Calculated properties

Sn2Ge4TeSe5 in P1; DFT-LDA (remark: doubtful: it includes the strain energy of another functional's geometry); energy of mixing from SnGe2Te3 and SnGe2Se3 in the Cm structure: 5.234 meV/atom